formula & system & method & remark & result \\
\hline
V_N near the Si$_{3}$N$_{4}$/Si(111) interface & 2.4 Å from interface 1 in a-Si$_{3}$N$_{4}$, coordinated by 3 Si & HISS & one site in one model; one charge is only metastable; the defect moves or rebonds away from this site; the same calculation in HSE06 missed its lab check & Fermi energy relative to the Si VBM at which charge states +1 and -1 are equally stable 1.43 eV; Fermi energy relative to the Si VBM at which charge states 0 and -1 are equally stable -0.03 eV \\
O vacancy with added 2 H near the interface of SiO2 on Si(001) (model 3) & 5.6 Å from interface 1 on the amorphous SiO$_{2}$ side & HSE06 & one site in one model; a metastable level; the passivant doesn't stay bonded at the defect; includes a wider rearrangement of the stack; its rebonding leaves an atom further out short of a bond; the defect moves or rebonds away from this site; this method missed its lab check & Fermi energy relative to the Si VBM at which charge states +4 and +3 are equally stable 0.57 eV \\
B on Si's site near the interface of HfO2 on Si(001) & 0.0 Å into the amorphous HfO2 from interface 1, the upper (001) face of Si against HfO2 & HSE06 & one site in one model; includes a wider rearrangement of the stack; this method missed its lab check & Fermi energy relative to the Si VBM at which charge states +1 and -1 are equally stable 0.67 eV \\
V_O near the Al$_{2}$O$_{3}$/Si(001) interface & 1.0 Å deep in amorphous Al$_{2}$O$_{3}$, measured from interface 2, the lower (001) face of Si, at a site with 2 Al and 1 Si nearest neighbours & TASK & one site in one model; one charge is only metastable; a nearby site is lower; a lower state of another sort isn't counted; a lower structure may be missing; the same calculation in HSE06 missed its lab check & Fermi energy relative to the Si VBM at which charge states +2 and 0 are equally stable -0.61 eV \\
P-for-Si substitution near the Si$_{4}$O$_{5}$N$_{2}$/Si(001) interface & 1.6 Å from interface 2 in a-Si$_{4}$O$_{5}$N$_{2}$, coordinated by 1 N and 3 O & HSE06 & one site in one model; one charge is only metastable; includes a wider rearrangement of the stack; this method missed its lab check & Fermi energy relative to the Si VBM at which charge states +1 and 0 are equally stable 1.48 eV; separation of the Si conduction-band bottom from the +1/0 charge-state transition level, E$_{CBM}$ − ε -0.36 eV; E(+1/0) − E$_{V}$, with E$_{V}$ of amorphous Si$_{4}$O$_{5}$N$_{2}$ 3.75 eV; E$_{c}$ − E(+1/0), amorphous Si$_{4}$O$_{5}$N$_{2}$ 2.26 eV; Fermi energy relative to the Si VBM at which charge states +1 and -1 are equally stable 1.43 eV; separation of the Si conduction-band bottom from the +1/-1 charge-state transition level, E$_{CBM}$ − ε -0.31 eV \\